Calculated properties

crystal; symmetry; case; theory; result
Bi3SbTe6; Cm, #8; -; rVV10; formation energy per atom -0.19 eV per atom
CuGaO6W2; R3, #146; (0001) biaxial strain, ε = +1.6%; r2SCAN; mean atomic volume 10.6 Å³ per atom